Calculated properties

Calculations on YbPd2Si2 in I4/mmm with r²SCAN yield a dNN(Si–Si) of 2.33 Å, a minimum palladium–silicon bond distance d_min of 2.45 Å and a minimum ytterbium–silicon bond distance d_min of 3.15 Å. With r²SCAN+SOC, we obtain for ordered KZnAs0.5P0.5 in P-6m2 a spin-splitting energy ΔE (VB) of 0.00 meV and a conduction-band spin splitting Δc of 0.00 meV. Calculations on VCrP2 in P-3m1 with r²SCAN yield an avg. Bader charge (V) of 1.24 e, an avg. Bader charge (Cr) of 1.03 e and an avg. Bader charge (P) of -1.14 e. Calculations on AgScP2O7 in C2 with r²SCAN+SOC yield an Eg (r2SCAN+SOC) of 3.56 eV. Calculations on CuBe2F6 in C2/c with r²SCAN+U yield a ΔHf of -2.95 eV atom⁻¹. Calculations on FrRb5Zn2O5 in Cm with r²SCAN yield a ΔHf of -1.36 eV atom⁻¹. Calculations on ordered Rb0.5Na0.5PbAs in P3m1 with r²SCAN shifted to the HSE06 gap+SOC yield a calculated energy difference ΔE (absorption onset minus band gap) of 0.09 eV, an energy at which direct absorption first reaches 10 per micrometre of 1.51 eV, an absorption coefficient at 589 nm from direct transitions of 27 per μm and a limiting efficiency of a 0.5-micrometre-thick solar cell based on the direct absorption spectrum of 6.5 %. Calculations on CsAlTe3 in P2_1/c with r²SCAN+rVV10 yield a bulk modulus of 13 GPa. With r²SCAN, we obtain for ordered In1.5Al0.5F3 in Immm a density of states effective mass for electrons of 1.4 m0, a CB effective density of states at room temperature of 4.3e+19 cm^-3, a splitting between the lowest and second-lowest conduction bands of 0.42 eV, a mh* of 3.7 m0, a valence band DOS mass of 6.6 m0 and an effective density of states in the valence band at room temperature of 4.2e+20 cm^-3. Calculations on beta-ZrNI with r²SCAN+rVV10 yield an avg. Bader charge (Zr) of 2.28 e, an avg. Bader charge (N) of -1.70 e and an avg. Bader charge (I) of -0.58 e. With r²SCAN, we obtain for Hf4AuPN2 in P-6m2 a minimum hafnium–nitrogen bond distance d_min of 2.25 Å, a minimum hafnium–phosphorus bond distance d_min of 2.60 Å and a minimum hafnium–gold bond distance d_min of 2.91 Å. Calculations on PdTiTe2 in P21/c with HSE06 yield a calculated energy gap of 0.28 eV. Calculations on Sr3Ga2Ge3 in Cmcm with r²SCAN yield a germanium 4p occupation number per atom of 3.4 and an occupied Ge 4p band centre relative to EF of -2.37 eV. Calculations on YScCuAg in P4mm with r²SCAN yield an average volume per atom of 20.3 Å³/atom. Calculations on Cs2HgSb4S8 in P-1 with r²SCAN+rVV10 shifted to the HSE06 gap yield a calculated energy difference ΔE (absorption onset minus band gap) of 0.18 eV, an energy at which direct absorption first reaches 10 per micrometre of 3.10 eV, an absorption coefficient at 589 nm from direct transitions of 0.00 per μm and a limiting efficiency of a 0.5-micrometre-thick solar cell based on the direct absorption spectrum of 8.7 %. With r²SCAN+rVV10, we obtain for LiAu3ZrTe4 in P-43m a gold 5d occupation number per atom of 9.7, a DOS-weighted average of E − E_VBM over occupied Au 5d states of -4.09 eV, a zirconium 4d occupation number per atom of 3.1, a DOS-weighted average of E − E_VBM over occupied Zr 4d states of -2.61 eV, a tellurium 5s occupation number per atom of 1.8 and a DOS-weighted average of E − E_VBM over occupied Te 5s states of -11.65 eV. Calculations on Gd2BiAuO6 in P-1 with r²SCAN shifted to the HSE06 gap yield a principal refractive index at 589 nm (36° from a) of 2.27, a principal index of refraction at λ = 589 nm with vibration direction 40° from c of 2.50 and a refractive index at 589 nm for light polarized at 32° to b of 2.92. Calculations on Ca2Ir4CuGe3 in P-4m2 with r²SCAN yield an absorption cross section per particle volume (C_abs/V) for a small sphere immersed in water, 400 to 700 nm of 18 μm²/μm³ and an absorption cross section per particle volume (C_abs/V) for a small sphere immersed in water, 700 to 1350 nm of 5.0 μm²/μm³. Calculations on YScTe2 in Imm2 with r²SCAN+rVV10 yield a magnetisation μ0M of 0.19 T and a spin polarization P at the Fermi energy of 1 %. With r²SCAN, we obtain for Cu3Zn in I4/mmm an average volume per atom of 11.9 Å³/atom. Calculations on HgC4N3H5Cl2 in P2_1/m with r²SCAN+rVV10 yield an average electron effective mass of 1.10 m0. Calculations on Na3LiP2O7 in C222_1 with r²SCAN yield a mean Na Bader volume of 8.6 Å3, a mean Li Bader volume of 3.0 Å3, a mean P Bader volume of 2.8 Å3 and a mean O Bader volume of 16.8 Å3. Calculations on Bi2NiF8 in C2/m with r²SCAN+U+rVV10 shifted to the HSE06 gap yield an energy at which direct absorption first reaches 1 per micrometre of 5.63 eV, a calculated energy difference ΔE (absorption onset minus band gap) of 0.16 eV, an energy at which direct absorption first reaches 10 per micrometre of 6.72 eV, an absorption coefficient at 589 nm from direct transitions of 0.00 per μm and a limiting efficiency of a 0.5-micrometre-thick solar cell based on the direct absorption spectrum of 0.0 %. With r²SCAN, we obtain for Ru4Al3P in Pmmm a wavelength of the dip in R(λ) of 720 nm and a R_min at the reflectivity dip of 27 %.